Simulation summary

## MgRhIn2 (Cmcm), neutral In vacancy, 24-atom cell, from the pure elements
HSE06 results
remark: doubtful: it includes the strain energy of another functional's geometry
formation energy: 1.25 eV

## monoclinic Mg2Pb3S5 (C2/m), neutral sulfur-on-lead antisite (site 2 of 2), 40-atom host supercell, chemical potentials taken from the elemental phases
HSE06 results
remark: doubtful: it includes the strain energy of another functional's geometry
formation energy: 2.23 eV

## orthorhombic Sc5AsSe4 (Immm), neutral vacant scandium site (site 2 of 3), 30-atom host supercell, chemical potentials taken from the elemental phases
PBEsol results
formation energy: 0.76 eV

## Sc8C3O (R-3m), neutral Sc vacancy (next to 2 C and 1 O), 48-atom cell, from the pure elements
HSE06 results
remark: doubtful: it includes the strain energy of another functional's geometry
formation energy: 3.05 eV

## rhombohedral PtAgBi2O6 (R3), neutral interstitial hydrogen atom, 30-atom host supercell, chemical potentials taken from the elemental phases
OFR2 results
remark: doubtful: it includes the strain energy of another functional's geometry
formation energy: -0.89 eV

## hexagonal PdZn5 (P-62m), neutral vacant zinc site (next to 2 Pd and 10 Zn), supercell size: 36 atoms, chemical potential limit: Pd-rich
r²SCAN+SOC results
formation energy: 0.52 eV

## LiF (I4/mmm), neutral F vacancy, under -1.6% of biaxial strain in the (001) plane, 32-atom cell, F-rich
PBEsol+D3(BJ) results
remark: doubtful: it includes the strain energy of another functional's geometry
formation energy: 7.18 eV

## monoclinic Na3InP2O8 (C2/m), neutral interstitial helium atom, 42-atom host supercell, chemical potentials taken from the elemental phases
HSE06 results
remark: doubtful: it includes the strain energy of another functional's geometry
formation energy: 0.68 eV

## hexagonal CaHfCu4Al2 (P-6m2), neutral vacant hafnium site, 32-atom host supercell, chemical potentials taken from the elemental phases
AM05 results
remark: doubtful: it includes the strain energy of another functional's geometry
formation energy: 2.77 eV

## orthorhombic NbRuCoNi (Pmmm), neutral niobium-on-cobalt antisite, 32-atom host supercell, chemical potentials taken from the elemental phases
r²SCAN results
remark: doubtful
formation energy: 0.84 eV

## tetragonal SrRh4P3 (P4/mmm), neutral vacant rhodium site, 32-atom host supercell, chemical potentials taken from the elemental phases
HSE06 results
remark: doubtful: it includes the strain energy of another functional's geometry
formation energy: 2.69 eV

## orthorhombic LMP (LiMnPO4) (Cmcm), neutral vacant phosphorus site, 28-atom host supercell, chemical potentials taken from the elemental phases
mBEEF results
remark: not the ground state; doubtful: it includes the strain energy of another functional's geometry
formation energy: 8.86 eV

## triclinic ZrTi4VN6 (P1), neutral vacant titanium site (site 4 of 4), 36-atom host supercell, chemical potentials taken from the elemental phases
SevenNet-l3i5 (machine-learned potential) results
formation energy: 3.29 eV

## Ag7Al (P4/mmm), neutral Ag vacancy (site 3 of 4), 32-atom cell, Ag-rich
PET-OMat-S (machine-learned potential) results
formation energy: 0.77 eV

## trigonal BaPdSbO6 (P312), neutral interstitial hydrogen atom, 27-atom host supercell, chemical potentials taken from the elemental phases
TM results
remark: doubtful: it includes the strain energy of another functional's geometry
formation energy: -1.90 eV

## tetragonal Sr2Pd3AuGa4 (P-4m2), neutral vacant gallium site (site 3 of 3), 30-atom host supercell, chemical potentials taken from the elemental phases
r²SCAN results
formation energy: 1.34 eV

## ZrTiSe2Te2 (P3m1), neutral Te vacancy (next to 3 Zr), 24-atom cell, from the pure elements
HSE06+D3(BJ) results
remark: doubtful: it includes the strain energy of another functional's geometry
formation energy: 3.59 eV

## Ba4AgGe (C2/c), neutral Ba vacancy (site 1 of 2), 24-atom cell, from the pure elements
r²SCAN results
remark: doubtful: it includes the strain energy of another functional's geometry
formation energy: 0.31 eV

## monoclinic PtPdNi3 (C2/m), neutral palladium-on-nickel antisite (next to 10 Ni and 2 Pt), 30-atom host supercell, chemical potentials taken from the elemental phases
r²SCAN results
formation energy: 0.15 eV

## orthorhombic SnSi5 (Cmc21), neutral interstitial lithium atom, supercell size: 36 atoms, chemical potential limit: Sn-rich
PBEsol results
formation energy: -0.32 eV

## tetragonal Tl2MnSiSe4 (I-42m), neutral vacant silicon site, 32-atom host supercell, chemical potentials taken from the elemental phases
HSE06 results
remark: not the ground state; doubtful: it includes the strain energy of another functional's geometry
formation energy: 5.57 eV

## orthorhombic Cd6SSe5 (Cmmm), neutral vacant cadmium site (site 4 of 4), 24-atom host supercell, chemical potentials taken from the elemental phases
r²SCAN results
formation energy: 2.72 eV

## YScIn2N4 (Cmmm), neutral O interstitial, 32-atom cell, from the pure elements
MACE-MPA-0 (machine-learned potential) results
formation energy: 0.24 eV

## orthorhombic lutetium orthoaluminate (LuAlO3) (Imma), neutral interstitial lithium atom, 40-atom host supercell, chemical potentials taken from the elemental phases
r²SCAN results
formation energy: 4.39 eV

## orthorhombic CaPtAl (Pbcm), neutral platinum-on-calcium antisite, 24-atom host supercell, chemical potentials taken from the elemental phases
PET-MAD-S 1.6 (machine-learned potential) results
formation energy: 1.11 eV

## zincblende indium(III) phosphide, neutral vacant phosphorus site, supercell size: 32 atoms, chemical potential limit: In-rich
r²SCAN+D3(BJ) results
remark: doubtful: it includes the strain energy of another functional's geometry
formation energy: 2.57 eV

## trigonal Ga6P5Sb (P3m1), neutral vacant antimony site, 48-atom host supercell, chemical potentials taken from the elemental phases
WC results
remark: doubtful: it includes the strain energy of another functional's geometry
formation energy: 1.22 eV

## ZrSn4S2Se8 (P3m1), neutral Sn vacancy (site 3 of 4), 45-atom cell, from the pure elements
r²SCAN+D3(BJ) results
remark: doubtful: the cell's symmetry or starting geometry may have kept it from a lower structure
formation energy: 5.55 eV

## monoclinic Ti3MoNi4Si4 (Pm), neutral titanium-on-nickel antisite (site 1 of 4), 24-atom host supercell, chemical potentials taken from the elemental phases
r²SCAN results
formation energy: 1.56 eV

## monoclinic TaW4N5 (Cm), neutral tantalum-on-tungsten antisite (site 1 of 2), 30-atom host supercell, chemical potentials taken from the elemental phases
r²SCAN results
formation energy: -2.40 eV

## tetragonal FeRh4AuGa2 (P4/mmm), neutral vacant gold site, 32-atom host supercell, chemical potentials taken from the elemental phases
r²SCAN results
remark: doubtful: it relaxed to a cell whose proportions differ from the given one's by over 8%
formation energy: 0.62 eV

## La2Ru2GeSi (P4mm), neutral Ge-on-Si antisite, 24-atom cell, from the pure elements
optB88-vdW results
remark: doubtful: it includes the strain energy of another functional's geometry
formation energy: 0.33 eV